First-principles data

TiSiO4 [F-43m], (001) plane strained biaxially by +1.5% / PBEsol / volume per atom: 20.7 Å³/atom